{"formula": "sodium lithium titanium sulfide (Na5Li3Ti2S8)", "sg": "C2/c", "xc": "r2SCAN", "dNN(Ti–S) [angstrom]": 2.24, "dNN(Li–S) [angstrom]": 2.40, "dNN(Na–S) [angstrom]": 2.77}
{"formula": "iron palladium oxide (FePdO4)", "sg": "I41md", "xc": "r2SCAN+U", "dNN(Fe–O) [angstrom]": 1.89, "dNN(Pd–O) [angstrom]": 1.97}
{"formula": "cesium magnesium zinc selenide (Cs2MgZn2Se4)", "sg": "C2/m", "xc": "r2SCAN+rVV10", "dNN(Zn–Se) [angstrom]": 2.40, "dNN(Mg–Se) [angstrom]": 2.73, "dNN(Cs–Se) [angstrom]": 3.61}
{"formula": "Sn8Sb3", "sg": "R-3m", "xc": "r2SCAN+rVV10", "distance between nearest tin atoms [angstrom]": 3.01, "dNN(Sn–Sb) [angstrom]": 3.02}
{"formula": "niobium vanadium telluride (Nb2VTe4)", "sg": "C2/m", "xc": "r2SCAN", "dNN(V–Te) [angstrom]": 2.74, "dNN(Nb–Te) [angstrom]": 2.76}
{"formula": "Ra2PoBr2", "sg": "P-3m1", "xc": "r2SCAN+rVV10", "dNN(Ra–Br) [angstrom]": 3.34, "dNN(Ra–Po) [angstrom]": 3.72}
{"formula": "barium gallium arsenide (Ba3Ga3As5)", "sg": "R-3c", "xc": "r2SCAN+rVV10", "dNN(Ga–As) [angstrom]": 2.41, "dNN(Ba–As) [angstrom]": 3.20}
{"formula": "nickel rhodium telluride (Ni2RhTe4)", "sg": "P-1", "xc": "r2SCAN", "dNN(Ni–Te) [angstrom]": 2.51, "dNN(Rh–Te) [angstrom]": 2.66}
{"formula": "CuMoC2O4NH5", "sg": "P-1", "xc": "r2SCAN", "dNN(N–H) [angstrom]": 1.03, "dNN(H–C) [angstrom]": 1.09, "dNN(Mo–O) [angstrom]": 1.73, "dNN(Cu–O) [angstrom]": 1.93}
{"formula": "Cs2GaH3P4O14", "sg": "P21/c", "xc": "r2SCAN", "dNN(H–O) [angstrom]": 1.02, "dNN(P–O) [angstrom]": 1.49, "dNN(Ga–O) [angstrom]": 1.96, "dNN(Cs–O) [angstrom]": 3.14}
{"formula": "potassium rhodium neptunium oxide (K2RhNp3O12)", "sg": "P1", "xc": "r2SCAN+U", "dNN(Np–O) [angstrom]": 1.93, "dNN(Rh–O) [angstrom]": 1.94, "dNN(K–O) [angstrom]": 2.72}
{"formula": "Fe5(PO4)2(P2O7)2", "sg": "P21", "xc": "r2SCAN+U", "dNN(P–O) [angstrom]": 1.50, "dNN(Fe–O) [angstrom]": 1.89}
{"formula": "Pr2Mn2O3Se2", "sg": "I4/mmm", "xc": "r2SCAN", "dNN(Mn–O) [angstrom]": 2.04, "dNN(Pr–O) [angstrom]": 2.37, "dNN(Mn–Se) [angstrom]": 2.80}
{"formula": "La2Pt4CuSb3", "sg": "P-4m2", "xc": "r2SCAN", "dNN(Pt–Sb) [angstrom]": 2.58, "dNN(Pt–Cu) [angstrom]": 2.59, "dNN(La–Pt) [angstrom]": 3.45}
{"formula": "Ta-V compound Ta2V", "sg": "Cmcm", "xc": "r2SCAN", "distance between nearest vanadium atoms [angstrom]": 2.50, "dNN(Ta–V) [angstrom]": 2.54, "distance between nearest tantalum atoms [angstrom]": 2.68}
{"formula": "Rb2CaCdBr6", "sg": "P21/c", "xc": "r2SCAN+rVV10", "dNN(Cd–Br) [angstrom]": 2.76, "dNN(Ca–Br) [angstrom]": 2.86, "dNN(Rb–Br) [angstrom]": 3.41}